First-principles data

Calculations on interstitial H near the interface of amorphous Al2O3 on SnO(001) (0.0 Å into SnO off interface 1, relaxed to 1 O bond(s) at charge +1 and to 1 Sn bond(s) at charge -1) with TASK (remark: one site in one model; one charge is only metastable; includes a wider rearrangement of the stack; the H stays a proton, with its electrons on the stack's own atoms; the same calculation in HSE06 missed its lab check) yield a thermodynamic charge transition level ε(0/-1) referenced to the SnO valence band maximum of -0.01 eV.